First-principles data

compound & case & functional & remark & result \\
\hline
amorphous In-Zn mixed oxide with a molar In-to-Zn ratio of 5:1 & In atom (bonded to 6 O at 2.11 to 2.42 Å), quenched structure 4, no defects & LAK on r2SCAN geometries & such values missed their lab check, which had only other elements; a learned potential made the glass & quadrupole coupling constant C_Q of ¹¹⁵In 173 MHz \\
amorphous In-Ga mixed oxide with a molar In-to-Ga ratio of 3:1 & In atom (bonded to 6 O at 2.08 to 2.34 Å), quenched structure 6, no defects & LAK on r2SCAN geometries & such values missed their lab check, which had only other elements; a learned potential made the glass & quadrupole coupling constant C_Q of ¹¹⁵In 114 MHz \\
amorphous In-Ga-Zn oxide (In:Ga:Zn = 2:3:1) & In atom (bonded to 6 O; 3.84 Å from the defect) at an O vacancy with one H 2.9 Å away (charge -1; as H on metal; the missing O was bonded to 2 In and 2 Ga; the metals nearest to the vacant site are Zn at 0.9 Å, In at 2.2 Å, In at 2.4 Å, Ga at 2.6 Å and Zn at 3.4 Å) & r²SCAN & such values missed their lab check, which had only other elements; a learned potential made the glass; metals trap two of the electrons, and in HSE06 such forms are almost never as stable as charge +1 & quadrupole coupling constant C_Q of ¹¹⁵In -258 MHz; asymmetry ηQ of the quadrupole coupling tensor 0.29 \\
a-In–Ga–Zn–O with cation ratio In:Ga:Zn = 3:2:1 & In atom (with a share of the trapped electrons; neighbours O at 2.17, 2.24, 2.26, 2.27 and 2.31 Å; nearest metal In at 3.09 Å; 1.74 Å from the defect) at an O vacancy (charge 0; the missing O was bonded to 2 In and 1 Ga; nearest metals In at 1.7 Å, In at 1.9 Å, Ga at 2.6 Å, Ga at 3.1 Å and Ga at 3.4 Å) & r²SCAN & such values missed their lab check, which had only other elements; a learned potential made the glass & quadrupole coupling constant C_Q of ¹¹⁵In 182 MHz; asymmetry ηQ of the quadrupole coupling tensor 0.37 \\
amorphous In-Ga oxide (In:Ga = 2:1) & In atom (bonded to 6 O; to 7 O without the defect; 2.64 Å from the defect) at an O vacancy holding one H (charge +1; as H on metal; the missing O was bonded to 4 In; nearest metals In at 2.0 Å, In at 2.2 Å, In at 2.3 Å, In at 2.6 Å and In at 3.6 Å) & r²SCAN & such values missed their lab check, which had only other elements; a learned potential made the glass & quadrupole coupling constant C_Q of ¹¹⁵In -237 MHz; asymmetry ηQ of the quadrupole coupling tensor 0.69 \\
a-InGaZnO₄ at a low density of 5.24 g/cm³ & In atom (bonded to 5 O; to 6 O without the defect; 2.87 Å from the defect) at an O vacancy with one H 3.9 Å away (charge -1; as H on metal; the missing O was bonded to 2 In and 1 Ga; the metals nearest to the vacant site are In at 1.6 Å, In at 2.0 Å, In at 2.9 Å, In at 3.5 Å and Ga at 3.5 Å) & LAK on r2SCAN geometries & such values missed their lab check, which had only other elements; a learned potential made the glass; metals trap two of the electrons, and in HSE06 such forms are almost never as stable as charge +1 & quadrupole coupling constant C_Q of ¹¹⁵In 397 MHz \\
a-In–Ga–Zn–O with cation ratio In:Ga:Zn = 4:2:3 & In atom (bonded to 5 O; 2.65 Å from the defect) at an O vacancy holding one H (charge -1; as H on metal; the missing O was bonded to 1 In, 1 Ga and 2 Zn; nearest metals Zn at 1.6 Å, Ga at 1.7 Å, Zn at 2.0 Å, In at 2.6 Å and Zn at 3.2 Å) & LAK on r2SCAN geometries & such values missed their lab check, which had only other elements; a learned potential made the glass; it may ionize in a larger cell; metals trap two of the electrons, and in HSE06 such forms are almost never as stable as charge +1 & quadrupole coupling constant C_Q of ¹¹⁵In 190 MHz \\
amorphous In-Ga mixed oxide with a molar In-to-Ga ratio of 1:1 & In atom (bonded to 5 O at 2.09 to 2.16 Å), quenched structure 8, no defects & LAK on r2SCAN geometries & such values missed their lab check, which had only other elements; a learned potential made the glass & quadrupole coupling constant C_Q of ¹¹⁵In 147 MHz \\
amorphous In-Zn oxide (In:Zn = 1:1) & In atom (bonded to 5 O; 3.89 Å from the defect) at interstitial H (charge -1; as H on metal; nearest metals In at 1.8 Å, In at 2.7 Å, Zn at 2.9 Å, In at 2.9 Å and Zn at 3.5 Å) & HSE06 on r2SCAN geometries & such values missed their lab check, which had only other elements; a learned potential made the glass; the structure isn't a minimum in HSE06; usually not the lowest form at this charge & quadrupole coupling constant C_Q of ¹¹⁵In -199 MHz \\
amorphous In-Zn mixed oxide with a molar In-to-Zn ratio of 2:1 & In atom (bonded to 4 O; to 5 O without the defect; 2.56 Å from the defect) at an O vacancy (charge +2; the missing O was bonded to 3 In and 1 Zn; nearest metals In at 2.0 Å, Zn at 2.4 Å, In at 2.5 Å, In at 2.6 Å and Zn at 3.2 Å) & HSE06 on r2SCAN geometries & such values missed their lab check, which had only other elements; a learned potential made the glass & quadrupole coupling constant C_Q of ¹¹⁵In 260 MHz \\
In₂O₃ in the amorphous state & In atom (bonded to 5 O; 2.83 Å from the defect) at interstitial H (charge -1; as a hydroxyl; nearest metals In at 2.5 Å, In at 2.6 Å, In at 2.8 Å, In at 2.9 Å and In at 3.0 Å) & LAK on r2SCAN geometries & such values missed their lab check, which had only other elements; a learned potential made the glass; it may ionize in a larger cell; metals trap two of the electrons, and in HSE06 such forms are almost never as stable as charge +1; includes a lasting rearrangement of the glass & quadrupole coupling constant C_Q of ¹¹⁵In -264 MHz \\
amorphous In-Ga-Zn oxide (In:Ga:Zn = 2:1:1) & In atom (bonded to 5 O; 2.94 Å from the defect) at interstitial H (charge -1; as a hydroxyl; nearest metals Zn at 2.4 Å, Zn at 2.4 Å, Ga at 2.8 Å, In at 2.9 Å and Ga at 3.0 Å) & LAK on r2SCAN geometries & such values missed their lab check, which had only other elements; a learned potential made the glass; it may ionize in a larger cell; metals trap two of the electrons, and in HSE06 such forms are almost never as stable as charge +1 & quadrupole coupling constant C_Q of ¹¹⁵In -348 MHz \\
amorphous In-Ga-Zn oxide (In:Ga:Zn = 2:1:2) & In atom (bonded to 6 O at 2.04 to 2.24 Å), defect-free, quenched sample 6 & r2SCAN with semicore states & such values missed their lab check, which had only other elements; a learned potential made the glass & quadrupole coupling constant C_Q of ¹¹⁵In -221 MHz \\
a-In–Ga–Zn–O with cation ratio In:Ga:Zn = 1:3:6 & In atom (bonded to 4 O at 2.02 to 2.09 Å), quenched structure 7, no defects & r2SCAN with semicore states & such values missed their lab check, which had only other elements; a learned potential made the glass & quadrupole coupling constant C_Q of ¹¹⁵In -152 MHz \\
amorphous In-Ga-Zn oxide (In:Ga:Zn = 10:1:1) & In atom (bonded to 6 O; 2.45 Å from the defect) at an O vacancy (charge +2; the missing O was bonded to 2 In and 1 Ga; nearest metals Ga at 2.1 Å, In at 2.4 Å, In at 2.4 Å, Zn at 2.9 Å and In at 3.5 Å) & HSE06 on r2SCAN geometries & such values missed their lab check, which had only other elements; a learned potential made the glass & quadrupole coupling constant C_Q of ¹¹⁵In 104 MHz \\
amorphous In-Ga mixed oxide with a molar In-to-Ga ratio of 1:2 & In atom (bonded to 5 O; 3.43 Å from the defect) at interstitial H (charge -1; as a hydroxyl; nearest metals Ga at 2.4 Å, Ga at 2.4 Å, Ga at 2.5 Å, In at 2.6 Å and Ga at 3.1 Å) & LAK on r2SCAN geometries & such values missed their lab check, which had only other elements; a learned potential made the glass; metals trap two of the electrons, and in HSE06 such forms are almost never as stable as charge +1; includes a lasting rearrangement of the glass & quadrupole coupling constant C_Q of ¹¹⁵In -214 MHz \\